Simulation summary

DD-PBE0 run on F on O's site in amorphous InGaZnO4, at an O site originally bonded to Ga at 1.85 Å, Zn at 2.05 Å, In at 2.16 Å, In at 2.55 Å (remark: a learned potential made the glass; not checked against measurements; one site in one model) finished: Fermi level, counted upwards from the conduction band minimum, at which the ion takes two electrons and parts into a neutral O vacancy and a distant ion (charge +1) = 0.23 eV
HISS run on Cl occupying the oxygen site in amorphous 2:1:2 In-Ga-Zn oxide, O site coordinated by one Zn (1.88 Å), one Ga (2.07 Å) and two In (2.16, 2.34 Å) in the pristine host (remark: a learned potential made the glass; not checked against measurements; one site in one model; includes a lasting rearrangement of the glass) finished: Fermi level, counted upwards from the conduction band minimum, at which the ion takes two electrons and parts into a neutral O vacancy and a distant ion (charge +1) = 0.52 eV
DD-PBE0 run on F occupying the oxygen site in amorphous 3:2:1 In-Ga-Zn oxide, on a fourfold-coordinated O site with Ga (1.88, 1.89 Å) and In (2.25, 2.29 Å) neighbors in the defect-free host (remark: a learned potential made the glass; not checked against measurements; one site in one model) finished: Fermi level, counted upwards from the conduction band minimum, at which the ion takes two electrons and parts into a neutral O vacancy and a distant ion (charge +1) = 0.31 eV
DFT-HSE06 run on fluorine substituting for oxygen in amorphous indium zinc oxide with In:Zn = 2:1, O site, first coordination shell in the undefected structure: 3 In at 2.04, 2.05, 2.11 Å (remark: a learned potential made the glass; not checked against measurements; one site in one model) finished: Fermi level, counted upwards from the conduction band minimum, at which the ion takes two electrons and parts into a neutral O vacancy and a distant ion (charge +1) = 0.43 eV
DD-PBE0 run on F occupying the oxygen site in amorphous 3:1:2 In-Ga-Zn oxide, at the oxygen site bound to zinc at 1.93 and 1.94 Å and to indium at 2.05 Å before defect formation (remark: a learned potential made the glass; not checked against measurements; one site in one model) finished: Fermi level, counted upwards from the conduction band minimum, at which the ion takes two electrons and parts into a neutral O vacancy and a distant ion (charge +1) = 0.39 eV
DFT-HSE06 run on chlorine substituting for oxygen in amorphous indium gallium oxide with In:Ga = 1:1, at the oxygen site bound to gallium at 1.84 and 1.84 Å and to indium at 2.18 Å before defect formation (remark: a learned potential made the glass; not checked against measurements; one site in one model) finished: Fermi level, counted upwards from the conduction band minimum, at which the ion takes two electrons and parts into a neutral O vacancy and a distant ion (charge +1) = 0.85 eV
DFT-HSE06 run on chlorine substituting for oxygen in amorphous indium zinc oxide with In:Zn = 1:3, average over sites (remark: a learned potential made the glass; not checked against measurements; some of the neutral vacancies are shallow in r2SCAN, and may ionise in a larger cell) finished: Fermi level, counted upwards from the conduction band minimum, at which the ion takes two electrons and parts into a neutral O vacancy and a distant ion (charge +1) = 0.80 eV
HISS run on F occupying the oxygen site in amorphous 1:3:6 In-Ga-Zn oxide, O site, original bond lengths 1.84 Å (Ga) and 1.99, 2.01, 2.07 Å (Zn) (remark: a learned potential made the glass; not checked against measurements; one site in one model) finished: Fermi level, counted upwards from the conduction band minimum, at which the ion takes two electrons and parts into a neutral O vacancy and a distant ion (charge +1) = 0.23 eV